First-principles data

In experiments on Pt (Fm-3m), the shear modulus is 61 GPa (fcc, commercial purity), the Young's modulus is 168 GPa (isotropic), the C11 is 347 GPa (cubic, single crystal, 298 K) and the C12 is 251 GPa (cubic, single crystal, 298 K). Within DFT (PBE), Pt is found to have a density of states within about 0.2 eV of the Fermi level of 1.880 states/eV per atom, a mean Fermi velocity of 4.053 10⁵ m/s, a shear modulus (Hill average) of 55.77 GPa, a Young's modulus (Hill average) of 155.7 GPa, an elastic constant C11 of 308.6 GPa and an elastic constant C12 of 220.9 GPa.
Within DFT (PBE), LiRu2Tl (I4/mmm) is found to have a density of states within about 0.2 eV of the Fermi level of 1.117 states/eV per atom, a mean Fermi velocity of 3.847 10⁵ m/s, a spin polarisation near the Fermi level of -12.76 % and a largest spin moment on one atom of 1.034 μB.
Within DFT (PBE), L10 TiAl (+2% strain applied along the [100] axis) is found to have a density of states within about 0.2 eV of the Fermi level of 0.911 states/eV per atom, a mean Fermi velocity of 3.677 10⁵ m/s, an energy relative to the unstrained cell of 3.297 meV/atom and a uniaxial stress, positive in tension of 2.831 GPa.
orthorhombic BaSrCrO₃ (Imm2, No. 44) was studied in DFT (PBEsol) (remark: not the ground state), where its density of states within about 0.2 eV of the Fermi level equals 0.308 states/eV per atom and its spin polarisation near the Fermi level equals 55.47 %.
Within DFT (PBE), an ultrathin sheet of HfSnSe₄ is found to have a density of states within about 0.2 eV of the Fermi level of 0.187 states/eV per atom.
Within DFT-LDA, rhombohedral BiSbSe₃ (R3m, No. 160) (P = 8 GPa) is found to have a density of states within about 0.2 eV of the Fermi level of 0.227 states/eV per atom.
Within TPSS, tetragonal TiNb₂CN₂ (I4mm, No. 107) (applied [001]–[100] shear of +6.75%) is found to have a density of states within about 0.2 eV of the Fermi level of 0.412 states/eV per atom.
Within revPBE, rhombohedral Mo₃C₂P (R32, No. 155) is found to have a density of states within about 0.2 eV of the Fermi level of 0.290 states/eV per atom.
hexagonal CrWN₂ (P6̄m2, No. 187) was studied in DFT-LDA, where its density of states within about 0.2 eV of the Fermi level equals 0.784 states/eV per atom, its mean Fermi velocity equals 3.479 10⁵ m/s and its largest spin moment on one atom equals 0.000 μB.
Within r2SCAN meta-GGA, MnFe4Co3 (Cmm2) (+1.5% biaxial strain in the (001) plane) is found to have a density of states within about 0.2 eV of the Fermi level of 0.529 states/eV per atom, a spin polarisation near the Fermi level of -42.45 % and a largest spin moment on one atom of 3.170 μB.
monteponite (CdO) was studied in revPBE, where its density of states within about 0.2 eV of the Fermi level equals 0.038 states/eV per atom.
Within DFT (PBEsol), monoclinic RhCo₇ (C2/m, No. 12) (-2% strain applied along the [001] axis) is found to have a density of states within about 0.2 eV of the Fermi level of 1.231 states/eV per atom, a spin polarisation near the Fermi level of -58.06 %, a largest spin moment on one atom of 1.724 μB, an energy relative to the unstrained cell of 4.290 meV/atom and a uniaxial stress, positive in tension of -6.211 GPa.
Within r2SCAN meta-GGA, trigonal WMoN₂ (P3̄m1, No. 164) (P = 16 GPa) is found to have a density of states within about 0.2 eV of the Fermi level of 0.404 states/eV per atom and a mean Fermi velocity of 7.955 10⁵ m/s.
Within LAK, TiNi2Al (Fm-3m) is found to have a density of states within about 0.2 eV of the Fermi level of 0.828 states/eV per atom and a mean Fermi velocity of 3.130 10⁵ m/s.
Within PBE+D3(BJ), hexagonal LuNbSe₄ (P6̄m2, No. 187) (-1% (0001) biaxial strain) is found to have a density of states within about 0.2 eV of the Fermi level of 1.019 states/eV per atom, an energy relative to the unstrained cell of 1.524 meV/atom and a mean in-plane stress, positive in tension of -1.288 GPa.
Within DFT (PBEsol), monoclinic CoAgCu₂ (C2/m, No. 12) (+3% (001) biaxial strain) is found to have a density of states within about 0.2 eV of the Fermi level of 0.984 states/eV per atom, a mean Fermi velocity of 2.612 10⁵ m/s, a spin polarisation near the Fermi level of -67.67 % and a largest spin moment on one atom of 1.609 μB.
orthorhombic V₂F (Fmmm, No. 69) (in the Ta₂F lattice) was studied in RPBE, where its density of states within about 0.2 eV of the Fermi level equals 1.139 states/eV per atom and its mean Fermi velocity equals 2.381 10⁵ m/s.
ReWS2Se2 (P-6m2) was studied in r2SCAN meta-GGA, where its density of states within about 0.2 eV of the Fermi level equals 0.321 states/eV per atom, its spin polarisation near the Fermi level equals 54.04 % and its largest spin moment on one atom equals 0.620 μB.
SnWSe5 (I4mm) was studied in r2SCAN meta-GGA, where its density of states within about 0.2 eV of the Fermi level equals 0.389 states/eV per atom.
Within DFT (PBE), cubic Hg₂AuBi (F4̄3m, No. 216) (P = 6 GPa) is found to have a density of states within about 0.2 eV of the Fermi level of 0.475 states/eV per atom and a mean Fermi velocity of 8.225 10⁵ m/s.
Within DFT (PBEsol), rhombohedral Ca₃Mg₃Gd₂ (R3̄m, No. 166) (-1.2% (0001) biaxial strain) (remark: doubtful) is found to have a density of states within about 0.2 eV of the Fermi level of 1.509 states/eV per atom and a spin polarisation near the Fermi level of -26.35 %.
monoclinic Ge₃C (C2/m, No. 12) was studied in LDA+SOC, where its density of states within about 0.2 eV of the Fermi level equals 0.078 states/eV per atom.
cubic GaSe (F4̄3m, No. 216) was studied in DFT-LDA, where its density of states within about 0.2 eV of the Fermi level equals 0.693 states/eV per atom, its mean Fermi velocity equals 4.373 10⁵ m/s and its energy relative to the P-6m2 structure equals 403.9 meV/atom.
Within DFT (PBEsol), an ultrathin sheet of AlGaCdS₄ is found to have a density of states within about 0.2 eV of the Fermi level of 0.244 states/eV per atom.